1. Al4SbAs3 (Pm-3m): LDA volume per atom 19 Å3/atom
2. intermetallic MnRuNiAl (F-43m), ε_[001] = +1.5%, uniaxial: r2SCAN volume per atom 13 Å3/atom